DFT results

Compound, Symmetry, Method, Result
CuPd2Mn, "Fm-3m, cubic", r2SCAN, permittivity at 633 nm (ε1) -8.0; permittivity at 633 nm (ε2) 17
V2Zn3TeO10, "P21/c, monoclinic", r2SCAN, mean Bader basin volume (Zn) 9.9 Å³; mean Bader basin volume (V) 7.5 Å³; mean Bader basin volume (Te) 17.4 Å³; mean Bader basin volume (O) 15.1 Å³
AgPdY2, "Fm-3m, cubic", r2SCAN, permittivity at 633 nm (ε1) -3.2; permittivity at 633 nm (ε2) 7.5
Fe2Ca3O5Br2, "I4/mmm, tetragonal", r2SCAN+U+rVV10 shifted to the HSE06 gap, onset of direct absorption at 1 per μm 3.87 eV; theoretical onset above band gap 0.19 eV; onset of direct absorption at 10 per μm 4.03 eV; direct absorption at 589 nm 0.00 per μm; efficiency of an ideal solar cell 0.5 μm thick by direct absorption 0.2 %
Ga6AgCu6, "Immm, orthorhombic", r2SCAN, field gradient Vzz (Ag) -0.73 ×10²¹ V/m²; field gradient's asymmetry (Ag) 0.17
PdLi2I6, "P-31m, trigonal", r2SCAN+rVV10 shifted to the HSE06 gap, refractive index at long wavelengths 2.89; electronic permittivity 8.37; refractive index at 589 nm 2.65; birefringence at long wavelengths 0.265; birefringence at 589 nm 0.453; onset of direct absorption at 1 per μm 1.34 eV
Ni2Ca3Ge2, "Pbcm, orthorhombic", r2SCAN, resistivity times mean free path along worst axis 147 ×10⁻¹⁶ Ω m²
NiK2O2, "I4/mmm, tetragonal", HSE06, theoretical least direct gap 4.10 eV